DFT results

Calculations on the aqueous cleavage of the Si-O bond of Si(CH3)2-O in the ring Si(CH3)2O(SiH2O) (a cluster model of a low-k organosilicate) by F⁻ (microsolvated by 3 extra waters, 1 mol/L etchant, associative route) with ωB97M-V/C-PCM//B3LYP-D4 (remark: this method missed its lab check; the change with temperature is unreliable) yield a log10 of the per-bond transition state theory rate in s⁻¹ at 80 °C in 1 M etchant of 5.5. Calculations on aqueous-phase Si–N bond breaking by HF in silicon nitride modeled by the Si(OH)<sub>3</sub>-NH<sub>2</sub> cluster (microsolvated by 4 extra waters, 1 mol/L etchant, associative route) with ωB97M-V/C-PCM//B3LYP-D4 (remark: this method missed its lab check; the change with temperature is unreliable; ωB97M-V's Si-N barriers are far below those from measured etch rates) yield a log10 of the per-bond transition state theory rate in s⁻¹ at 80 °C in 1 M etchant of 9.2. Calculations on the aqueous cleavage of the Ga-O bond of Ga(OH)2(H2O)-OSn(OH)3 (a cluster model of an oxide of In, Ga, Zn or Sn, such as IGZO or ITO) by HF with H3O⁺ (3 further explicit waters, etchant at 1 mol/L, its parts already together, a path on which the metal first binds the new group) with ωB97M-V/C-PCM//B3LYP-D4 (remark: this method missed its lab check; the change with temperature is unreliable; the metal has fewer neighbors than in many solids, so may react far more easily than its film; the metal may hold too few waters; ωB97M-V's barriers on metals are below measured ones; forms with a further bridge, which can be much lower, were left out) yield a log10 k (Eyring, per bond, k in s⁻¹, 80 °C, 1 M preassociated etchant) of 4.2. Calculations on neutral Si–N hydrolysis of SiF<sub>3</sub>-N(SiH<sub>3</sub>)<sub>2</sub> (Si3N4 cluster model) in water (neat H₂O, associative path, 2 added explicit H₂O) with PBE0-D3(BJ)/SMD//B3LYP-D4 (remark: this method missed its lab check; the change with temperature is unreliable; ωB97M-V's Si-N barriers are far below those from measured etch rates) yield a lg(k/s⁻¹) per bond from Eyring theory in pure H2O at 80 °C of 4.2 and a lg(k/s⁻¹) per bond from Eyring theory in pure H2O at 160 °C of 4.1.